DFT results

chalcopyrite CdGeP2 [I-42d] (+1% biaxial strain in the (001) plane, other dimensions held) was studied in HSE06 hybrid DFT (remark: without LO-TO splitting), where its highest zone-center phonon equals 383 cm⁻¹.
Within r2SCAN meta-GGA, Li$_2$MgSe$_4$Sn [I$\bar{4}$] (remark: without LO-TO splitting) is found to have a highest zone-center phonon of 340 cm⁻¹.